Computed values

DFT-LDA predicts that HfZr2O (space group C2/c) has a shear modulus of 69 GPa and a Young's modulus of 181 GPa. r2SCAN meta-GGA predicts that PbCu3S4 (space group I-42m) has a shear modulus of 25 GPa and a Young's modulus of 66 GPa. r2SCAN+U predicts that Li2Cu5Si4O14 (space group P-1) has a shear modulus of 53 GPa and a Young's modulus of 131 GPa. r2SCAN meta-GGA predicts that YNi5Al7 (space group Imm2) has a shear modulus of 92 GPa and a Young's modulus of 227 GPa. r2SCAN meta-GGA predicts that trirutile cobalt antimonate has a shear modulus of 98 GPa and a Young's modulus of 252 GPa. r2SCAN meta-GGA predicts that LaFeRhSi2 (space group I-4m2) has a shear modulus of 68 GPa and a Young's modulus of 170 GPa. r2SCAN meta-GGA predicts that TaIr (space group Pmma) has a shear modulus of 95 GPa and a Young's modulus of 256 GPa. r2SCAN meta-GGA predicts that NiCuSnSb (space group Pmma) has a shear modulus of 46 GPa and a Young's modulus of 119 GPa.